First-principles data

H-terminated GaN(0001), reaction SiH2(g) + H* → SiH3* (insertion in a surface bond) at a surface Ga atom, H coverage of 3/4 monolayer, surface supercell of 1.05 nm²
functional: r2SCAN+rVV10
product-state bond length of the newly formed Si–Ga bond: 2.42 angstrom
product-state bond length of the newly formed Si–H bond: 1.48 angstrom